DFT results

## monoclinic O₁₅Sr₆V₄Y₂ (space group C2)
PBE+U results
max. atomic spin moment ms: 1.860 μ_B

## HFeO2 (space group P-1), at 6 GPa
LDA+U results
max. atomic spin moment ms: 4.093 μ_B
lab value: HFeO2 (α (goethite), Pnma) at ambient pressure: ordered moment = 4 μB (for Fe)

## rhombohedral FeInO₃ (space group R32)
DFT-r2SCAN results
max. atomic spin moment ms: 3.852 μ_B

## rhombohedral InO₆V₃ (space group R3), ferromagnetic (101̄0) planes stacked antiferromagnetically
PBE+U results
remark: doubtful: the run may have ended in a false, metastable or unconverged electronic or spin state
max. atomic spin moment ms: 1.795 μ_B

## monoclinic BaF₆MnNa (space group Cc)
PBE+U results
max. atomic spin moment ms: 3.820 μ_B

## CoNi2WO6 (space group R3), at 8 GPa
PBEsol+U results
max. atomic spin moment ms: 2.627 μ_B

## Ca2MgMn3 (space group Ama2)
DFT-PBE results
max. atomic spin moment ms: 3.570 μ_B

## rutile F₂Ni (space group P4₂/mnm)
DFT-PBEsol results
max. atomic spin moment ms: 1.562 μ_B
lab value: ordered moment = 2 μB (tetragonal, for Ni, 23 K)